First-principles data

## MgSrO2 (I4_1/amd)
r²SCAN results
V/N: 13.6 Å^3/atom